La5IrS4 (I4/m), 193Ir Mössbauer spectrum by r2SCAN+rVV10 => Ir Mössbauer isomer shift with respect to iridium metal 3.65 mm/s
Mg3Ir2Ga9 (Immm), 193Ir Mössbauer spectrum by r²SCAN => Ir Mössbauer isomer shift with respect to iridium metal -0.62 mm/s
La-Ir-Cu compound La8IrCu2 (#12), 193Ir Mössbauer parameters by r²SCAN => Ir Mössbauer isomer shift with respect to iridium metal 2.42 mm/s
Rh-Ir-Cu-Ga compound RhIrCuGa (#216), 193Ir Mössbauer parameters by r²SCAN => Ir Mössbauer isomer shift with respect to iridium metal -0.95 mm/s, quadrupolar splitting for Ir 0.00 mm/s
La-Ir-Ag compound La2Ir2Ag (#71), 193Ir Mössbauer parameters by r²SCAN => Ir Mössbauer isomer shift with respect to iridium metal 1.66 mm/s
Lu-Ir compound Lu5Ir3 (#193), 193Ir Mössbauer parameters by r²SCAN => Ir Mössbauer isomer shift with respect to iridium metal 2.32 mm/s
Rh-Ir-Zn compound Rh2IrZn5 (#139), 193Ir Mössbauer parameters by r²SCAN => Ir Mössbauer isomer shift with respect to iridium metal -0.95 mm/s
Ti-Ir-Pd compound Ti2IrPd (#123), 193Ir Mössbauer parameters by r²SCAN => Ir Mössbauer isomer shift with respect to iridium metal 1.46 mm/s
Y-Ir compound Y5Ir2 (#15), 193Ir Mössbauer parameters by r²SCAN => Ir Mössbauer isomer shift with respect to iridium metal 2.66 mm/s
Ca-Ti-Ta-Ir compound CaTiTaIr2 (#119), 193Ir Mössbauer parameters by r²SCAN => Ir Mössbauer isomer shift with respect to iridium metal 2.91 mm/s
Rh-Ir-Pt compound Rh3Ir3Pt (#148), 193Ir Mössbauer parameters by r²SCAN => Ir Mössbauer isomer shift with respect to iridium metal 0.24 mm/s
B1 Ir2 Sc1 Si1 (#107), 193Ir Mössbauer parameters by r²SCAN => Ir Mössbauer isomer shift with respect to iridium metal 0.23 mm/s